Calculated properties

* triclinic C12H4Sb2Se2 (#2): LDA density of states within about 0.4 eV of the Fermi level 0.116 states/eV per atom
* monoclinic SnH2F2 (#15): r2SCAN theoretical band gap 5.61 eV
* tetragonal Sc2Sr2O5 (#123): SCAN+rVV10 mean electron effective mass 0.75 electron masses
* orthorhombic AlPd2Pt (#69): EAM (force field) (remark: doubtful) volume 14.9 Å³ per atom
* monoclinic SnWS3Se (#6): EV93 density of states within about 0.2 eV of the Fermi level 0.249 states/eV per atom
* rhombohedral SnBaO3 (#148), 10 GPa: vdW-DF2 hole mass (harmonic mean over directions) 2.125 m_e
* rhombohedral ordered Cd0.8Zn0.2S (#160), (0001) plane strained biaxially by +2.4%: vdW-DF2 mean electron effective mass 0.12 electron masses
* monoclinic Ge6Si5C3 (#8), -2% uniaxial strain parallel to [001]: r2SCAN density of states within about 0.4 eV of the Fermi level 0.046 states/eV per atom, energy relative to the unstrained cell 3.487 meV/atom, uniaxial stress, positive in tension -3.263 GPa
* rhombohedral Ge2S3 (#148): rev-vdW-DF2 volume 20.6 Å³ per atom
* monoclinic InHg2CuS4 (#8): AM05 formation energy -0.34 eV per atom
* monoclinic Cd3S2Te (#8), (001) plane strained biaxially by +1.5%: Stillinger-Weber (force field) energy relative to the unstrained cell 4.188 meV/atom, mean in-plane stress, positive in tension 1.592 GPa
* monoclinic Sn2Cd3Se2Te3 (#12): PBEsol bulk modulus 51 GPa